Computed values

RPBE on rescaled rev-vdW-DF2 geometries predicts that H at a subsurface interstitial site of Si-terminated PtSi(011) (b shortest, c longest (b < a < c), H layer of 10.1 nm⁻², 8 per cell, least tightly bound atom in the most stable site at depth ≤ 2.37 Å, with the others still on the surface) (remark: the same calculation in rev-vdW-DF2 missed its lab check on pure metals; reference state: metastable, as a structure with two adatoms bonded lies lower) has a ΔE relative to on-surface H of 1.04 eV.
RPBE on rescaled rev-vdW-DF2 geometries predicts that interstitial hydrogen just below the molybdenum (100) surface (H coverage 15.1 atoms/nm² (12 per cell), most weakly bound atom at its most stable subsurface site within 2.15 Å of the surface, the rest staying adsorbed) (remark: the same calculation in rev-vdW-DF2 missed its lab check on pure metals) has a ΔE relative to on-surface H of 0.92 eV.
r2SCAN+rVV10 on rescaled rev-vdW-DF2 geometries predicts that interstitial hydrogen under the surface of ferromagnetic cobalt(0001) (weakest-bound of 7 H_ads per cell (14.7 nm⁻²) taken to its lowest-energy site with depth between 2.15 and 4.3 Å, the rest remaining H_ads) (remark: the same calculation in rev-vdW-DF2 missed its lab check on pure metals) has a ΔE relative to on-surface H of 0.53 eV.
rev-vdW-DF2 predicts that interstitial hydrogen just below the ruthenium (10-10) surface (H coverage 14.4 atoms/nm² (10 per cell), most weakly bound atom at its most stable subsurface site within 2.15 Å of the surface, the rest staying adsorbed) (remark: this method missed its lab check on pure metals) has a ΔE relative to on-surface H of 0.82 eV.